Compound & Space group & Case & Functional & Remark & Result \\
\hline
ruthenium (Ru) & P6$_{3}$/mmc, #194 & cleavage fracture on a (0001) plane decorated with Zr_Ru substitutional defects, 3.95 Zr atoms/nm² (1 per 4 primitive surface cells), charge-neutral supercell, cleaved between atomic layers 2.13 Å apart & PBEsol on rescaled r²SCAN geometries & the same calculation in r2SCAN missed its lab check & change in the relaxed work of separation per Zr atom (its segregation energy from the crystal to the new surface, negative if it embrittles) -1.07 eV; relative change in the relaxed work of separation (from the pure crystal's) -11.2 % \\
cobalt disilicide (CoSi$_{2}$) & Fm$\bar{3}$m, #225 & cleavage fracture on a (111) plane decorated with Zr_Co substitutional defects, fluorite lattice, Zr sheet at 2.05 per nm² = 1 per 4 2D primitive cells, neutral cell, interplanar spacing at the cut 1.53 Å, Si termination on both cleaved faces & PBEsol on rescaled r²SCAN geometries & not checked against measurements & change in the relaxed work of separation per Zr atom (its segregation energy from the crystal to the new surface, negative if it embrittles) -1.81 eV; relative change in the relaxed work of separation (from the pure crystal's) -17.3 %; relaxed work of separation (both faces together) 2.83 J/m² \\